Relaxed structures from a DFT study of a Si vacancy near the interface of HfO2/SiO2 on Si(110)

They can include metastable forms and reference structures, such as a clean host or a free molecule. Learned potentials proposed many of the starting structures, and made any amorphous part.

A periodic cell (H4Hf34O130Si121, charge -1, net moment 1 μB), relaxed in r2SCAN:
289
Lattice="10.8885 0 0 0 11.549 0 -0.6497 0.8591 35.8661" pbc="T T T"
Si 2.415 5.85 0.138
Si 8.017 5.981 0.209
Si 6.707 7.957 0.205
Si 2.548 9.852 0.242
Si 6.754 3.939 0.277
Si 1.19 7.899 0.304
Si 7.91 10.008 0.296
Si 8.098 2.027 0.446
Si 2.586 2.113 0.416
Si 1.118 3.927 0.45
Si 1.226 0.211 0.526
Si 6.502 0.344 0.482
Si 3.934 5.956 2.033
Si 5.31 7.899 2.134
Si 5.355 4.057 2.206
Si 9.333 5.964 2.203
Si 10.722 7.899 2.249
Si 3.888 9.789 2.202
Si 9.334 9.836 2.223
Si 9.442 2.082 2.327
Si 3.936 2.164 2.318
Si 10.696 4.041 2.343
Si 5.185 0.19 2.357
Si 10.767 0.154 2.416
Si 2.595 5.981 4.055
Si 8.012 5.987 4.145
Si 6.625 7.887 4.108
Si 6.645 0.171 4.194
Si 2.546 2.143 4.212
Si 7.985 2.105 4.154
Si 1.212 4.079 4.194
Si 6.663 4.061 4.158
Si 1.188 7.88 4.172
Si 2.565 9.783 4.171
Si 8.002 9.798 4.165
Si 1.244 0.173 4.277
Si 9.372 2.115 6.05
Si 3.93 5.983 6.026
Si 5.292 7.894 6.045
Si 5.283 0.18 6.103
Si 10.726 0.18 6.145
Si 3.94 2.118 6.103
Si 5.284 4.053 6.064
Si 10.723 4.058 6.085
Si 9.364 5.986 6.074
Si 10.748 7.895 6.117
Si 3.933 9.805 6.098
Si 9.359 9.801 6.104
Si 7.989 2.108 7.939
Si 2.583 2.098 8.024
Si 1.253 4.049 7.95
Si 6.633 4.04 7.989
Si 2.579 5.981 7.978
Si 7.978 5.982 7.972
Si 1.242 7.923 8.031
Si 6.598 7.889 7.997
Si 7.993 9.796 8.039
Si 1.209 11.73 8.047
Si 6.638 11.728 8.022
Si 2.611 9.846 8.062
Si 9.449 2.109 9.75
Si -0.145 4.064 9.796
Si 9.419 5.998 9.817
Si 5.242 4.018 9.9
Si -0.128 7.916 9.942
Si 5.199 7.888 9.911
Si 3.888 2.085 9.994
Si 3.876 5.924 9.962
Si 9.384 9.836 9.95
Si -0.108 11.725 9.976
Si 5.356 11.773 10.001
Si 3.911 9.864 10.071
Si 8.259 2.301 11.718
Si 6.795 4.097 11.652
Si 8.051 6.048 11.691
Si 6.67 7.923 11.718
Si 2.315 1.977 11.794
Si 1.027 3.908 11.809
Si 6.846 0.36 11.888
Si 2.497 5.866 11.929
Si 1.254 7.833 11.864
Si 8.029 9.84 11.898
Si 2.435 9.901 11.99
Si 0.869 11.678 12.111
Si 9.924 3.366 13.08
Si 3.806 2.369 13.504
Si 5.377 4.1 13.457
Si 5.22 0.517 13.562
Si 9.307 5.638 13.608
Si 5.361 8.021 13.633
Si -0.131 7.536 13.719
Si 4.134 9.982 13.674
Si 4.053 5.99 13.755
Si 9.429 9.439 13.764
H 8.371 5.717 14.77
H 5.825 0.796 14.878
O 6.321 8.365 14.937
Si 10.091 2.276 15.105
O 3.281 2.778 15.062
O 5.641 3.921 15.138
O 0.699 7.643 15.189
O 0.451 1.234 15.314
O 3.526 5.458 15.273
O 8.754 9.131 15.268
O 4.027 9.819 15.341
O 8.715 1.584 15.742
Si 4.118 3.998 15.793
O 0.427 10.206 15.833
O -0.256 3.647 15.876
Si 7.261 9.273 15.879
O 7.053 10.902 15.934
Si 0.981 11.647 16.301
Si 0.827 8.722 16.368
O 2.575 11.52 16.536
Si 7.793 0.593 16.689
Si 3.349 10.098 16.748
O 2.311 8.866 17.008
O 4.061 3.85 17.399
Si 10.531 4.205 17.357
O 7.037 8.682 17.37
O 9.277 5.215 17.468
O 6.676 1.407 17.575
O -0.121 8.388 17.628
O 0.438 0.439 17.797
O 8.782 11.454 17.765
O 0.916 5.008 17.953
O 4.309 10.133 18.064
O 10.29 2.874 18.25
Si 0.442 1.756 18.717
O 6.996 6 18.663
Si 8.579 5.824 18.756
O 1.926 2.257 19.112
O 8.984 7.406 19.068
Si 6.594 1.817 19.153
Hf 6.819 8.041 19.177
Si 10.492 8.075 19.162
Hf 3.678 3.681 19.323
O 7.312 3.233 19.374
Si 1.187 5.463 19.51
O 4.731 8.022 19.64
Si 4.181 9.612 19.61
Hf 9.233 11.122 19.607
O 2.774 5.487 19.704
O 5.067 2.042 19.782
O 0.584 6.959 19.775
O 7.792 9.635 19.957
O 7.372 0.675 20.056
O -0.151 1.114 20.105
O 10.437 9.418 20.081
O 8.935 5.111 20.165
O 2.726 9.905 20.216
O 0.508 4.392 20.507
O 4.996 4.842 20.483
O 5.29 10.241 20.613
Hf 6.96 4.595 20.764
O 6.672 6.784 21.04
Hf 1.666 1.499 21.239
O 3.061 2.973 21.175
Hf 4.5 6.705 21.424
Hf 6.943 10.773 21.61
O 9.049 11.251 21.649
Hf 4.633 2.11 22.03
Hf 10.072 4.746 21.97
O 3.067 7.983 22.026
O 3.223 12.047 21.959
O 6.397 3.096 22.093
O 9.549 7.395 22.137
O 0.767 11.209 22.145
Hf 2.483 10.013 22.223
Hf 9.991 9.404 22.317
O 8.031 5.045 22.585
O 9.468 2.937 22.742
O 7.8 9.2 22.654
O 5.715 12.003 22.665
O 3.444 5.602 22.801
O 1.035 2.222 22.936
Hf 7.713 7.137 22.851
O 0.558 5.554 23.026
O 0.944 8.767 23.024
O 5.588 7.435 23.132
Hf 10.145 0.901 23.281
Hf 1.81 6.98 23.491
O 3.779 2.914 23.77
Hf 7.606 2.955 23.778
O 3.814 10.015 23.812
O 8.261 1.027 23.948
O 9.798 10.5 23.968
O 5.996 4.715 24.487
Hf 4.031 4.855 24.552
Hf 5.003 11.689 24.61
Hf 4.906 8.508 24.684
O 6.314 10.133 24.69
O 6.059 1.902 24.816
Hf 1.941 2.308 24.812
O 8.344 6.751 24.792
O 3.358 7.13 24.866
O 0.211 1.153 25.064
O 3.166 0.773 25.305
O 2.104 4.298 25.311
O 0.707 6.81 25.396
Hf 8.3 10.538 25.468
O 7.978 3.542 25.683
O 5.888 7.106 26.05
Hf 7.167 5.463 26.055
O 9.745 9.216 26.063
Hf 9.819 7.337 26.153
O 8.888 12.037 26.535
O 3.914 5.431 26.684
O 4.526 9.255 26.66
O 5.314 11.818 26.674
Hf 6.468 2.352 26.763
Hf 1.764 5.687 26.846
O 1.63 2.056 26.935
O 7.401 9.814 27.131
Hf -0.082 12.078 27.082
O 4.42 2.574 27.203
O 6.252 4.285 27.437
O 8.599 6.147 27.367
O 1.766 10.849 27.407
Hf 3.289 0.799 27.454
Hf 4.481 7.35 27.51
O 0.161 4.659 27.594
O 2.472 7.559 27.634
O -0.086 7.396 28.012
Hf 5.76 10.212 27.974
Hf 1.138 9.049 28.274
Hf 4.415 4.188 28.435
O -0.407 1.759 28.524
O 2.474 4.567 28.515
O -0.489 10.45 28.474
O 6.826 1.673 28.553
Hf 1.062 3.045 28.747
Hf 9.795 5.672 29.007
O 5.384 8.507 28.99
O 4.917 6.063 29.069
O 4.333 11.454 29.058
O 2.664 1.841 29.305
O 8.047 11.312 29.658
O 8.267 4.641 29.766
Si 9.503 10.627 29.822
Si 7.329 1.178 29.992
O 1.76 8.989 30.079
O 0.205 4.346 30.156
O 4.736 3.304 30.304
O 9.153 9.15 30.269
Hf 4.136 1.159 30.64
O 8.369 2.208 30.645
O 9.775 6.751 30.666
Hf 5.369 7.207 30.682
O -0.456 11.434 30.864
O 6.064 0.922 30.956
Si 8.191 3.752 31.105
O 7.24 7.493 31.084
Si 8.794 7.901 31.204
O 4.006 8.406 31.4
Si 2.409 8.48 31.493
O 0.437 2.293 31.613
Si 0.07 3.881 31.722
Si 5.211 4.035 31.722
O 4.827 5.578 31.746
O 1.82 7.014 31.85
O 6.806 3.902 31.917
Si -0.207 0.869 32.108
O 9.413 4.077 32.143
O 3.309 11.733 32.121
O 1.134 4.642 32.665
O 9.036 8.394 32.724
O 1.98 9.48 32.676
O 4.421 3.031 32.758
O 9.289 1.08 32.888
Si 1.31 6.197 33.142
Si 2.288 10.998 33.141
O 0.876 11.773 33.098
O -0.161 6.644 33.603
Si 9.601 7.697 34.049
Si 4.349 3.004 34.398
O 2.301 6.432 34.42
Si 8.956 1.129 34.462
O 2.768 10.923 34.693
O 8.117 2.469 34.835
O 8.427 6.886 34.807
O 8.183 11.302 34.848
O 5.034 1.641 34.949
O 2.802 3.019 34.859
O 5.111 4.365 34.87
H 5.157 8.803 34.877
O -0.618 8.838 34.977
O -0.52 1.256 35.197
H -0.447 4.615 35.152

A periodic cell (H4Hf34O130Si121), relaxed in r2SCAN:
289
Lattice="10.8885 0 0 0 11.549 0 -0.6497 0.8591 35.8661" pbc="T T T"
Si 2.432 5.829 0.169
Si 8.05 5.976 0.279
Si 1.21 7.886 0.319
Si 6.743 7.953 0.263
Si 2.572 9.844 0.252
Si 7.939 10.015 0.338
Si 6.789 3.938 0.358
Si 6.529 0.353 0.526
Si 8.13 2.028 0.535
Si 2.618 2.111 0.476
Si 1.138 3.916 0.535
Si 1.26 0.205 0.572
Si 3.961 5.936 2.083
Si 5.338 7.883 2.187
Si 3.918 9.776 2.228
Si 5.389 4.042 2.291
Si 9.37 5.952 2.276
Si 10.759 7.888 2.288
Si 9.366 9.828 2.268
Si 5.215 0.18 2.406
Si 9.467 2.073 2.436
Si 3.965 2.154 2.386
Si 10.729 4.029 2.446
Si 10.8 0.146 2.469
Si 2.631 5.956 4.119
Si 6.677 0.158 4.249
Si 8.045 5.968 4.218
Si 1.228 7.862 4.215
Si 6.655 7.866 4.164
Si 2.604 9.769 4.209
Si 8.035 9.78 4.212
Si 1.28 0.16 4.329
Si 2.579 2.131 4.283
Si 8.024 2.09 4.284
Si 6.698 4.042 4.252
Si 1.242 4.061 4.308
Si 3.96 5.945 6.099
Si 5.321 7.863 6.101
Si 3.976 9.785 6.137
Si 9.404 9.783 6.144
Si 5.318 0.173 6.158
Si 10.768 0.165 6.2
Si 3.969 2.108 6.178
Si 9.407 2.096 6.211
Si 5.331 4.027 6.173
Si 10.756 4.038 6.221
Si 9.395 5.96 6.153
Si -0.102 7.862 6.162
Si 6.651 7.872 8.033
Si 2.612 2.096 8.103
Si 1.249 4.015 8.136
Si 6.68 4.004 8.119
Si 2.631 5.918 8.072
Si 8.016 5.952 8.06
Si 1.286 7.873 8.074
Si 2.635 9.805 8.082
Si 8.021 9.79 8.058
Si 1.262 11.707 8.088
Si 6.673 11.73 8.076
Si 8.058 2.091 8.157
Si 9.454 5.977 9.917
Si 5.256 7.879 9.934
Si -0.149 4.035 10.048
Si 4.004 5.888 10.022
Si -0.112 7.911 9.959
Si 9.392 9.818 9.964
Si -0.063 11.678 9.999
Si 5.318 11.752 9.995
Si 9.476 2.035 10.074
Si 3.902 2.096 10.078
Si 5.398 3.94 10.111
Si 3.937 9.836 10.066
Si 8.059 5.93 11.766
Si 6.681 7.819 11.762
Si 1.29 7.924 11.847
Si 2.343 2.004 11.914
Si 7.008 3.848 11.948
Si 2.598 5.982 11.941
Si 8.004 9.763 11.878
Si 6.733 11.76 11.873
Si 1.197 4.051 12
Si 2.502 9.933 11.981
Si 0.905 11.677 12.114
Si 8.401 1.876 12.179
Si 5.197 0.395 13.621
Si 3.851 2.29 13.609
Si 5.414 4.031 13.565
Si 5.335 7.928 13.645
Si 9.236 6.236 13.733
Si -0.095 8.028 13.696
Si 4.108 9.887 13.726
Si 4.074 5.938 13.761
Si 9.301 9.877 13.853
Si -0.054 4.612 13.952
Si 9.456 0.703 14.243
H 5.892 0.698 14.877
H 8.407 6.24 14.966
O 6.242 8.12 14.996
O 0.01 1.1 15.055
O 3.272 2.743 15.128
O 0.724 7.8 15.145
O 5.612 3.931 15.247
O 3.463 5.426 15.245
O 8.581 9.214 15.208
O 8.285 1.042 15.396
O 3.867 9.647 15.355
O 0.306 4.372 15.52
Si 4.071 4.001 15.845
Si 7.137 9.074 15.928
O 0.202 10.214 15.858
Si 0.791 11.696 16.112
O 6.638 10.604 16.166
O 2.415 11.544 16.215
Si 0.71 8.783 16.421
Si 3.204 10.177 16.705
Si 7.502 11.896 16.654
Si -0.062 4.496 17.106
O 2.134 9.021 17.128
O 3.977 3.91 17.436
O 9.45 5.319 17.366
O 7.134 8.361 17.355
O 6.507 1.324 17.514
O 0.41 0.529 17.635
O -0.269 8.29 17.584
O -0.289 3.016 17.693
O 8.651 11.397 17.68
O 1.111 5.243 17.925
O 4.175 10.271 18.008
Si 0.454 1.864 18.524
O 7.06 5.866 18.643
Si 8.65 5.747 18.693
Si 6.487 1.789 19.083
O 1.927 2.259 19.06
O 8.988 7.318 19.159
Hf 6.832 7.949 19.21
Si 10.435 8.093 19.162
O 7.251 3.179 19.269
Hf 3.635 3.712 19.361
Si 1.263 5.615 19.527
Si 4.135 9.663 19.541
Hf 9.158 11.197 19.536
O 4.741 8.087 19.567
O 4.979 2.051 19.74
O 2.843 5.636 19.814
O 0.629 7.088 19.797
O -0.283 1.297 19.886
O 7.706 9.635 19.874
O 7.288 0.663 19.981
O 10.357 9.487 19.99
O 8.985 4.952 20.066
O 2.668 9.88 20.16
O 0.56 4.46 20.403
O 4.997 4.798 20.459
O 5.193 10.335 20.562
Hf 6.97 4.557 20.679
O 6.63 6.731 20.985
Hf 1.59 1.512 21.153
O 2.992 2.992 21.165
Hf 4.417 6.676 21.349
Hf 6.872 10.771 21.548
O 8.979 11.285 21.576
Hf 10.077 4.665 21.893
O 3.15 12.065 21.883
Hf 4.581 2.113 22.007
O 6.374 3.076 22.032
O 3.031 7.988 21.984
O 0.689 11.244 22.014
O 9.5 7.446 22.062
Hf 9.931 9.432 22.237
Hf 2.442 10.023 22.157
O 8.058 5.043 22.49
O 7.73 9.199 22.563
O 5.662 12.009 22.632
O 9.42 2.889 22.672
O 3.397 5.602 22.756
Hf 7.686 7.126 22.8
O 0.984 2.235 22.873
O 0.503 5.571 22.948
O 0.899 8.796 22.95
O 5.557 7.433 23.067
Hf 10.104 0.898 23.252
Hf 1.757 6.997 23.44
O 3.743 2.922 23.733
Hf 7.558 2.939 23.735
O 3.782 10.02 23.75
O 8.227 1.021 23.942
O 9.74 10.491 23.9
O 5.972 4.722 24.421
Hf 4.003 4.873 24.514
Hf 4.874 8.499 24.617
O 6.286 10.125 24.649
Hf 4.978 11.679 24.579
O 8.316 6.771 24.739
O 6.017 1.908 24.777
Hf 1.91 2.308 24.767
O 3.317 7.126 24.81
O 0.191 1.133 25.019
O 3.141 0.777 25.266
O 2.07 4.299 25.264
O 0.669 6.813 25.346
Hf 8.272 10.543 25.439
O 7.945 3.545 25.632
Hf 7.142 5.466 26.005
O 5.849 7.098 25.991
O 9.743 9.245 26.029
Hf 9.791 7.359 26.113
O 8.867 12.034 26.514
O 3.88 5.429 26.643
O 4.5 9.25 26.609
O 5.301 11.824 26.642
Hf 6.438 2.359 26.729
Hf 1.735 5.686 26.804
O 1.599 2.055 26.892
O 7.377 9.796 27.089
Hf -0.106 12.064 27.059
O 4.395 2.573 27.182
O 8.576 6.152 27.318
Hf 3.261 0.801 27.416
O 6.213 4.298 27.384
O 1.739 10.844 27.384
Hf 4.454 7.346 27.466
O 0.135 4.66 27.563
O 2.444 7.557 27.597
Hf 5.731 10.2 27.925
O -0.115 7.404 27.971
Hf 1.115 9.046 28.261
Hf 4.39 4.186 28.418
O 6.815 1.722 28.53
O -0.424 1.75 28.498
O 2.452 4.564 28.471
O -0.507 10.444 28.482
Hf 1.035 3.047 28.712
O 5.358 8.502 28.948
Hf 9.769 5.679 28.969
O 4.892 6.062 29.034
O 4.307 11.444 29.016
O 2.639 1.837 29.264
O 8.027 11.327 29.608
O 8.254 4.632 29.728
Si 9.476 10.639 29.823
Si 7.312 1.191 29.959
O 0.195 4.357 30.128
O 1.728 8.965 30.073
O 4.681 3.302 30.313
O 9.117 9.18 30.317
Hf 4.113 1.146 30.595
O 8.353 2.202 30.642
O 9.749 6.763 30.628
Hf 5.349 7.211 30.648
O 6.039 0.926 30.913
O -0.505 11.459 30.873
Si 8.177 3.755 31.077
O 7.215 7.496 31.078
Si 8.772 7.896 31.208
O 3.988 8.406 31.373
Si 2.392 8.481 31.488
O 0.421 2.305 31.594
Si 0.058 3.894 31.695
Si 5.19 4.045 31.717
O 4.807 5.588 31.72
O 6.79 3.914 31.882
O 1.808 7.023 31.887
Si -0.225 0.892 32.109
O 9.4 4.095 32.112
O 3.3 11.756 32.112
O 1.126 4.636 32.653
O 9.022 8.336 32.747
O 1.981 9.497 32.666
O 4.44 3.082 32.814
O 9.296 1.126 32.933
Si 2.281 11.016 33.129
O 0.867 11.787 33.087
Si 1.31 6.178 33.163
O -0.159 6.607 33.649
Si 9.607 7.668 34.076
Si 4.382 3.034 34.447
Si 8.992 1.145 34.512
O 2.299 6.391 34.453
O 2.758 10.936 34.689
O 8.175 2.484 34.936
O 2.839 3.039 34.929
O 8.447 6.871 34.873
H 5.188 8.783 34.939
O 8.213 11.318 34.897
O 5.07 1.666 34.998
O 5.143 4.385 34.955
O -0.6 8.816 34.995
O -0.475 1.241 35.237
H -0.457 4.598 35.262

A periodic cell (H4Hf34O130Si121, charge +1, net moment 1 μB), relaxed in r2SCAN:
289
Lattice="10.8885 0 0 0 11.549 0 -0.6497 0.8591 35.8661" pbc="T T T"
Si 2.416 5.838 0.188
Si 8.04 5.99 0.308
Si 1.195 7.897 0.338
Si 6.734 7.969 0.298
Si 2.563 9.853 0.272
Si 6.781 3.951 0.389
Si 7.928 10.031 0.376
Si 2.608 2.122 0.499
Si 1.258 0.21 0.627
Si 6.518 0.371 0.556
Si 8.126 2.041 0.568
Si 1.125 3.926 0.565
Si 3.946 5.951 2.115
Si 5.323 7.9 2.218
Si 5.372 4.053 2.317
Si 9.364 5.969 2.303
Si 10.755 7.905 2.323
Si 3.901 9.791 2.264
Si 9.362 9.846 2.316
Si 5.201 0.193 2.437
Si 3.948 2.164 2.414
Si 10.802 0.159 2.549
Si 9.465 2.084 2.472
Si 10.723 4.043 2.483
Si 2.623 5.973 4.162
Si 8.029 5.984 4.238
Si 6.643 7.887 4.191
Si 6.664 0.168 4.28
Si 2.569 2.139 4.316
Si 8.013 2.098 4.313
Si 1.235 4.074 4.348
Si 6.686 4.053 4.271
Si 1.218 7.88 4.26
Si 2.593 9.787 4.262
Si 8.027 9.799 4.261
Si 1.267 0.172 4.439
Si 3.955 5.966 6.147
Si 5.316 7.889 6.132
Si 5.318 0.178 6.198
Si 3.965 2.11 6.2
Si 9.387 2.104 6.247
Si 5.323 4.039 6.19
Si 9.385 5.976 6.163
Si 10.764 7.883 6.204
Si 3.957 9.805 6.201
Si 9.388 9.803 6.213
Si 10.755 0.177 6.346
Si 10.738 4.047 6.255
Si 2.588 2.097 8.107
Si 6.684 4.035 8.118
Si 2.584 5.944 8.1
Si 8.025 5.973 8.07
Si 1.25 7.892 8.124
Si 6.658 7.894 8.053
Si 6.666 11.728 8.127
Si 8.053 2.097 8.196
Si 1.237 4.018 8.162
Si 2.596 9.813 8.154
Si 8.045 9.814 8.161
Si 1.233 11.724 8.302
Si 9.493 5.961 9.9
Si 5.215 7.858 9.909
Si 3.937 2.122 10.011
Si 5.304 4.026 10.023
Si 5.263 11.719 10.016
Si 9.48 2.074 10.115
Si -0.099 4.038 10.107
Si 3.891 5.92 10.077
Si -0.098 7.903 10.051
Si 3.89 9.798 10.138
Si 9.445 9.835 10.1
Si -0.048 11.719 10.348
Si 6.761 7.795 11.615
Si 8.122 5.907 11.731
Si 6.86 3.976 11.785
Si 2.509 2.225 11.872
Si 7.962 9.814 11.919
Si 6.628 11.768 11.899
Si 8.105 2.022 12
Si 1.174 7.859 12.039
Si 2.576 5.975 12.093
Si 1.098 4.057 12.16
Si 2.583 9.767 12.192
Si 1.406 11.802 12.371
Si 3.929 2.391 13.64
Si 5.491 4.097 13.582
Si 5.606 7.944 13.56
Si 5.159 0.426 13.692
Si 9.193 5.688 13.773
Si 4.201 6.01 13.847
Si 4.311 9.805 13.844
Si 10.611 7.519 13.872
O 1.168 0.543 14.034
Si 8.756 8.948 13.96
Si 9.178 1.818 14.104
Si 10.514 3.809 14.127
O 6.979 8.415 14.576
H 8.171 5.864 14.85
H 5.923 0.759 14.892
O 3.356 2.855 15.15
O 5.745 3.972 15.252
O 0.54 7.585 15.313
O 8.195 1.478 15.389
O 3.649 5.541 15.352
O 4.35 9.367 15.474
O 8.834 9.445 15.535
O 0.305 4.171 15.6
O 0.531 10.172 15.589
Si 1.312 11.589 15.577
Si 4.213 4.073 15.886
Si 7.27 9.282 16.033
O 2.83 11.294 16.096
O 6.788 10.805 16.164
Si 0.791 8.781 16.367
Si 7.587 0.615 16.642
O 0.712 1.021 16.704
Si 3.461 9.917 16.703
O 2.295 8.815 16.957
Si -0.07 4.385 17.153
O 6.839 8.368 17.235
O 9.468 5.277 17.356
O 6.5 1.456 17.509
O 4.142 3.943 17.464
O -0.182 8.653 17.633
O 8.789 11.683 17.602
O 10.525 2.978 17.88
O 1.136 5.149 17.922
O 4.293 10.108 18.069
Si 0.619 1.727 18.162
O 7.06 5.878 18.572
Si 8.652 5.752 18.653
O 2.006 2.196 18.884
O 8.986 7.365 18.964
Si 6.494 1.83 19.098
Si 10.436 8.13 19.119
Hf 6.789 7.903 19.168
O 7.323 3.174 19.327
Hf 3.612 3.722 19.339
O 0.012 0.814 19.405
Si 1.251 5.59 19.505
Hf 9.113 11.137 19.466
O 4.718 7.977 19.589
Si 4.14 9.55 19.603
O 4.99 2.083 19.738
O 0.606 7.073 19.688
O 7.669 9.623 19.721
O 2.827 5.624 19.814
O 7.239 0.621 19.928
O 10.302 9.442 20.048
O 8.964 5.052 20.075
O 2.655 9.811 20.139
O 0.537 4.474 20.413
O 4.991 4.785 20.475
Hf 6.969 4.559 20.698
O 5.188 10.192 20.652
Hf 1.592 1.399 21
O 6.654 6.737 20.95
O 2.938 2.932 21.089
Hf 4.427 6.649 21.377
Hf 6.867 10.781 21.535
O 8.998 11.32 21.485
O 3.154 12.016 21.761
Hf 10.074 4.727 21.895
Hf 4.554 2.11 21.961
O 6.358 3.069 22.028
O 3.031 7.963 21.99
O 0.681 11.183 21.964
O 9.53 7.391 22.059
Hf 9.958 9.412 22.212
Hf 2.445 9.988 22.152
O 8.029 5.043 22.503
O 7.762 9.187 22.455
O 9.441 2.92 22.637
O 5.646 12.014 22.593
O 1.002 2.123 22.765
O 3.396 5.581 22.771
Hf 7.699 7.124 22.79
O 0.532 5.541 22.98
O 0.903 8.775 22.964
O 5.575 7.415 23.055
Hf 10.11 0.896 23.206
Hf 1.764 6.981 23.463
O 3.734 2.901 23.683
Hf 7.563 2.949 23.717
O 3.782 10.016 23.737
O 8.225 1.035 23.876
O 9.709 10.496 23.85
O 5.974 4.704 24.42
Hf 4.008 4.839 24.517
Hf 4.882 8.494 24.609
O 6.303 10.122 24.591
Hf 4.982 11.684 24.561
Hf 1.888 2.288 24.704
O 8.318 6.795 24.733
O 6.029 1.898 24.768
O 3.329 7.118 24.816
O 0.173 1.135 24.98
O 3.134 0.78 25.227
O 2.069 4.271 25.244
O 0.665 6.811 25.358
Hf 8.275 10.547 25.426
O 7.955 3.544 25.618
Hf 7.149 5.462 26.002
O 5.852 7.089 25.98
O 9.762 9.273 26.011
Hf 9.791 7.38 26.121
O 8.855 12.052 26.485
O 3.885 5.409 26.631
O 4.502 9.24 26.582
O 5.287 11.806 26.614
Hf 6.455 2.351 26.719
Hf 1.742 5.664 26.79
O 1.585 2.044 26.859
Hf -0.111 12.065 27.041
O 7.367 9.794 27.061
O 4.407 2.563 27.171
O 8.579 6.153 27.311
Hf 3.251 0.802 27.389
O 6.226 4.287 27.378
Hf 4.444 7.334 27.449
O 1.734 10.841 27.361
O 0.136 4.67 27.561
O 2.433 7.54 27.594
Hf 5.722 10.196 27.908
O -0.143 7.435 27.985
Hf 1.114 9.05 28.265
Hf 4.398 4.173 28.415
O -0.432 1.749 28.48
O 6.817 1.688 28.516
O 2.459 4.547 28.455
O -0.5 10.463 28.489
Hf 1.03 3.043 28.693
O 5.338 8.5 28.928
Hf 9.766 5.681 28.972
O 4.895 6.055 29.016
O 4.293 11.436 28.991
O 2.631 1.829 29.239
O 8.03 11.307 29.624
O 8.256 4.618 29.715
Si 9.491 10.645 29.839
Si 7.306 1.172 29.955
O 0.198 4.348 30.123
O 1.73 8.971 30.077
O 4.665 3.289 30.32
O 9.173 9.178 30.339
Hf 4.099 1.133 30.576
O 8.342 2.188 30.642
O 9.737 6.747 30.643
Hf 5.347 7.213 30.632
O 6.023 0.912 30.897
O -0.507 11.478 30.895
Si 8.172 3.745 31.068
O 7.212 7.527 31.054
Si 8.774 7.898 31.214
O 3.987 8.401 31.371
Si 2.392 8.491 31.496
O 0.424 2.311 31.619
Si 0.056 3.899 31.695
Si 5.184 4.043 31.717
O 4.811 5.59 31.705
O 6.785 3.908 31.871
O 1.795 7.043 31.911
Si -0.226 0.903 32.137
O 9.393 4.092 32.103
O 3.29 11.779 32.122
O 1.111 4.651 32.66
O 1.993 9.513 32.674
O 4.44 3.106 32.84
O 9.002 8.325 32.762
O 9.303 1.142 32.976
Si 2.28 11.032 33.145
O 0.861 11.796 33.122
Si 1.297 6.188 33.179
O -0.169 6.613 33.682
Si 9.591 7.673 34.095
Si 8.984 1.152 34.549
Si 4.377 3.053 34.469
O 2.285 6.394 34.477
O 2.75 10.947 34.712
O 8.432 6.88 34.902
O 8.193 11.328 34.929
O 5.062 1.686 35.031
O 8.168 2.495 34.972
O 2.833 3.054 34.958
O 5.136 4.401 34.988
O -0.622 8.822 35.022
H 5.18 8.806 34.975
O -0.506 1.229 35.319
H -0.48 4.606 35.301
